Compound; Symmetry; Case; Theory; Bader charge on O [e]; Oxygen atomic volume V from Bader partitioning [Å3]
Os; P63/mmc, no. 194; interstitial O (O_{i}) diffusion, at the highest-energy transition state for diffusion along [001], O coordinated by 3 Os; r²SCAN; -0.93; 6.6